Crystal  Symmetry  Functional  Lowest q = 0 optical phonon frequency ν_opt (minus sign if imaginary) [cm^-1]
zinc tin trioxide  No. 12  MACE-MPA-0 (machine-learned potential)  80.95